crystal; case; theory; remark; core-level P 2p binding-energy shift (relative to the perfect crystal) [eV]; initial-state part of the P 2p shift (relative to the perfect crystal) [eV]; final-state (screening) part of the P 2p shift (relative to the perfect crystal) [eV]
InP; Sn_In-H_i associate, charge 0, atom: P with 1 H at 1.44 Å, 3 In at 2.55 Å and 1 Sn at 3.11 Å, 1.4 Å from the defect; r2SCAN ΔSCF; "such values missed their lab check, which had only other elements; one k-point can split like atoms by about 0.3 eV"; 0.26; 0.05; 0.21